Calculations on InBN2 (P3m1) (on the lattice of GaBN2) with SCAN yield a m_e* of 0.31 m₀.
Calculations on monoclinic GeSiN2O (Cm, #8) (-3% [100] uniaxial strain, lateral dimensions fixed) with DFT-PBE yield a m_e* of 0.45 m₀.
With DFT-PBEsol, we obtain for IrP2 (P21/c) a m_e* of 0.90 m₀.
With LDA (VWN), we obtain for hexagonal ordered NaBeAs0.5Sb0.5 (P-6m2, #187) a m_e* of 0.45 m₀.
Calculations on monoclinic In2ScYN4 (Cm, #8) ([001], [010] shear strain component = +3%) with optB88-vdW yield a m_e* of 0.13 m₀.
With DFT-PBE, we obtain for 2H-aluminum nitride (+3% [11-20] uniaxial strain, lateral dimensions fixed) a m_e* of 0.29 m₀.
With DFT-PBEsol, we obtain for orthorhombic GeSi2O6 (C222, #21) (+3.6% isotropic strain within the (100) plane) a m_e* of 0.53 m₀.
Calculations on wolframite-type magnesium tungstate (-2% isotropic strain within the (010) plane) with DFT (r2SCAN) yield a m_e* of 1.89 m₀.